Computed values

| formula | symmetry | case | method | remark | result |
|---|---|---|---|---|---|
| iridium (Ir) | Fm$\bar{3}$m | 60° dislocation with Burgers vector 1/2⟨110⟩, b ∥ ⟨110⟩ with b = 1/2⟨110⟩, ξ ∥ ⟨110⟩, (111) glide plane, periodic array of dipoles with cores spaced 24 Å | DFT-PBEsol | not checked against measurements; includes a splitting whose width the cell sets | dislocation core energy per unit length (core radius r$_{c}$ = b) 0.313 eV/Å |
| silicon dioxide (SiO$_{2}$) | P3$_{1}$21 | α-quartz, under hydrostatic tension | DFT-r2SCAN | the structure may change to another form before the highest stress | strain energy at 4% mean linear strain 19.3 meV/atom; strain energy at 4.2% mean linear strain 22.8 meV/atom; strain energy at 4.5% mean linear strain 26.9 meV/atom; strain energy at 5% mean linear strain 37.0 meV/atom; strain energy at 6% mean linear strain 64.1 meV/atom; strain energy at 8% mean linear strain 144.6 meV/atom |
| Sn-doped antipolar orthorhombic Pbca ZrO$_{2}$ with 18.8% of the cation sites occupied by Sn | - | σ = 0, single SQS configuration, Zr$_{26}$Sn$_{6}$O$_{64}$ | DFT-PBEsol | not checked against measurements | minimum pseudocubic lattice parameter 5.022 Å; median of the three pseudocubic lattice parameters 5.072 Å; longest pseudocubic lattice constant 5.240 Å |
| the product complex of the gas-phase reaction Ru(dmpd)2 + Si(NH2)4 → Ru(NHSi(NH2)3)(dmpd) + Hdmpd | - | singlet; second reactant: a molecular model of an amino group; surface modeled: silicon nitride; Hdmpd: 2,4-dimethyl-1,3-pentadiene, dmpd: 2,4-dimethylpentadienyl | r²SCAN-D4//ωB97X-D3(BJ) | not checked against measurements | enthalpy at 298 K with respect to the infinitely separated reactants 54.1 kJ/mol |
| gas-phase reaction SnH3(nPr) → SnH4 + propene | - | - | r²SCAN-D4//PBE0-D3(BJ) | not checked against measurements | reaction enthalpy change, ΔH$_{rxn}$ (298 K) 94.6 kJ/mol |
| a free-standing (011) film of 8 cation layers cut from polar orthorhombic (Pca21) HfO2 | - | polar axis c, at -1.5% biaxial strain, bare, faces named by its polarization as cut | r²SCAN+rVV10 | not checked against measurements | ΔE$_{bulk}$ of the parent crystal at the same strain vs. the strain-free m-phase (P21/c) 64.5 meV per cation |
| a-InGaZnO$_{4}$ | - | O atom (neighbours Zn at 2.06 Å (which has 4 O), In at 2.08 Å (5 O), In at 2.16 Å (6 O), In at 2.41 Å (6 O)), melt-quench model no. 1, without defects, 1 eV smearing, energy calibration from the experimental ZnO peak position | LAK with a full core hole on r²SCAN geometries | such values missed their lab check; a learned potential made the glass | O K-edge absorption onset at a cross section of 0.25 Mb 531.44 eV; center of gravity of the O K-edge absorption from 528 to 548 eV 538.14 eV; 1st peak energy in O K-XANES (of 2 peaks) 533.2 eV; absorption peak position E$_{peak}$ at the O K edge (peak 2 of 2) 538.7 eV |
| gas-phase reaction Ni(CH2CHCH2)Cp → Ni + cyclo[CH(CH2CHCH2)CHCHCHCH] | - | - | r²SCAN+rVV10//PBE0-D3(BJ) | the same calculation in ωB97M-V missed its lab check on main-group barriers; the saddle lies below the separated products; the products need a change of spin | enthalpy of activation at 298 K for a single step 181.7 kJ/mol |
| ruthenium metal (Ru) | P6$_{3}$/mmc | mode I cleavage on (11$\bar{2}$0), cleaved between atomic layers spaced 1.35 Å apart | RPBE on rescaled r²SCAN geometries | not checked against measurements; may be of another magnetic state | work of cleavage into two relaxed (1×1) surfaces 6.25 J m-2; rigid W$_{sep}$ (both faces together, unrelaxed) 6.40 J m-2; maximum traction under rigid separation (estimated at the r2SCAN peak-traction opening) 39.7 GPa |
| amorphous Ga-Zn mixed oxide with a molar Ga-to-Zn ratio of 5:1 | - | H atom (neighbours Ga at 1.62 Å (which has 3 O), Ga at 1.95 Å (3 O); nearest O at 2.70 and 2.72 Å) at an O vacancy holding one H (charge 0; as H on metal; the missing O was bonded to 3 Ga; nearest metals Ga at 1.7 Å, Ga at 2.2 Å, Ga at 2.3 Å, Zn at 3.2 Å and Ga at 3.5 Å) | DFT-r2SCAN | not checked against measurements; a learned potential made the glass; this form is never the stable one in HSE06 | ¹H isotropic hyperfine parameter a 40.4 MHz; weakest principal hyperfine coupling to the hydrogen-1 nucleus 28.3 MHz; principal hyperfine parameter A$_{ii}$ of ¹H (second largest in magnitude) 28.8 MHz; ¹H hyperfine coupling tensor principal component (largest in magnitude) 64.1 MHz |
| reaction Ti(N(CH3)2)3(Cp)* → Ti(CH3NCH2)(N(CH3)2)2(Cp)* + H* on Si-terminated C54-TiSi2(111) | - | - | r²SCAN+rVV10//rev-vdW-DF2 | this method puts whole depositions too far uphill | reaction energy E$_{rxn}$, non-interacting separate adsorbates 0.18 eV |
| wurtzite AlN with 27.1% Sc on the cation sublattice | - | (0001) film, +1% biaxial strain, one Al$_{35}$Sc$_{13}$N$_{48}$ SQS | HSE06 on r²SCAN+rVV10 geometries | this method missed its lab check | calculated band-gap energy (counting any defect levels) 4.6 eV |
| SiCl$_{3}$OH on CsCl-type RuSi(110) terminated by both Ru and Si | - | - | r²SCAN+rVV10//rev-vdW-DF2 | the same calculation in rev-vdW-DF2 missed its lab check | E$_{ads}$ (negative if bound) -0.72 eV; formation energy relative to H$_{2}$O(g), SiH$_{4}$(g), HCl(g) and H$_{2}$(g) -4.20 eV |
| gaseous SiCl2(NH3) | - | name: amminedichlorosilicon | ωB97M-V//ωB97X-D3(BJ) | - | Si(3s) character of the hole left by vertical ionisation 34 %; Si(3p) character of the hole left by vertical ionisation 29 %; Cl(3p) character of the hole left by vertical ionisation 29 %; r.m.s. radius of the orbital that loses an electron on vertical ionisation 1.9 Å |
| pristine α-Al$_{2}$O$_{3}$(0001) | - | O atom (in C2H3O2; bonded to C, and to Al of the surface) of reacted acetic acid (split into C2H3O2 (on Al) and H (on O)), adsorbed at an areal density of 0.73/nm² | PBEsol ΔSCF on r²SCAN+rVV10 geometries | other products may be lower | O 1s binding energy (referenced to the vacuum level of the adsorbate-free surface, calibrated to one measured line) 537.63 eV; ΔBE(O 1s) vs. the substrate peak 2.17 eV |
| amorphous Si3N4 with 4.3 NH2 and 4.3 NH per nm² | - | reaction Mo(CO)6 → MoC6O6(NH2)* (in which the surface's Si-N bond parts, with what it took from the surface in brackets) at a full inhibitor layer of acetylacetone (enol) (bound by Hacac + NH2* → C5H7O2* + NH3; 3.4 per nm²), 1.16 nm² cell, gas at 10 Pa | transition-state theory on ωB97M-V//r²SCAN+rVV10 | not checked against measurements; from a constrained structure, not a true saddle; its edge-sharing tetrahedra may be unusually reactive; one patch of a glass that a learned potential made; the slab has a lower form; with estimated vibrations | log10 of the surface reaction rate constant relative to the adsorbed state, k in s⁻¹, T = 250 °C -31.0 |